Formula	Symmetry	System	Method	e²qQ/h for ¹¹B [MHz]	Quadrupole asymmetry parameter	Voronoi spin population of the atom [electrons]	Local s-channel spin population (PAW-sphere projection) [electrons]	PAW-sphere p spin population of the atom [electrons]
boron nitride (BN)	F-43m	Va<sub>B</sub>-H<sub>i</sub>, charge 0, spin 1, about C3v symmetry, nucleus: B with 4 N at 1.51 to 1.58 Å, 1.51 Å from the atom with the most spin, mean of 3 alike	hybrid DFT (HSE06)	-0.39	0.56	-0.008	-0.004	-0.012